Simulation summary

cubic Pt2P (space group Fm-3m) was studied in PBEsol, where its formation energy equals -0.26 eV per atom.
Within PBEsol, orthorhombic Nb2Ti6Si7Ge (space group Pmmm) is found to have a formation energy of -0.54 eV per atom.
BaSrZr2O6 (space group I-42m) was studied in MACE-MPA-0 (machine-learned potential), where its volume equals 14.9 Å³ per atom.
Within r2SCAN+rVV10, Sc5In2N7 (space group I4/mmm) (at 6 GPa) is found to have a calculated band gap of 0.49 eV.
Within PBEsol, Cs2LiSbI6 (space group Fm-3m) (-0.75% biaxial strain in the (001) plane) is found to have a density of 4.734 g/cm³, a mean distance to the nearest neighbour of 3.150 Å, a shortest distance from Li to its first shell of neighbours of 2.876 Å, a longest distance from Li to its first shell of neighbours of 2.939 Å and a strain normal to the (001) plane of 0.519 %.
Within PBEsol, fluorite SiO2 is found to have an energy relative to the P43212 structure of 1084 meV/atom.
monoclinic ScInTe2Se (space group P2/m) was studied in MACE-MPA-0 (machine-learned potential), where its lowest optical phonon at the zone centre (negative if imaginary) equals -43.91 cm⁻¹.
Within PBE, rock-salt ScAs ((001)-plane biaxial strain: +2%) is found to have a density of states within about 0.2 eV of the Fermi level of 0.136 states/eV per atom, an energy relative to the unstrained cell of 9.934 meV/atom and a mean in-plane stress, positive in tension of 3.740 GPa.